Crystal & Space group & Theory & Result & expt. \\
\hline
Sc$_3$Zn$_3$O & Fd$\bar{3}$m, cubic & r2SCAN & volume 15.3 Å³ per atom & - \\
SiO$_2$(015) surface & Immm, orthorhombic & r2SCAN & surface energy 1.13 J/m² & SiO2 (amorphous): mean surface energy 0.259 J/m² (296 K, surface in air, HF solution calorimetry) \\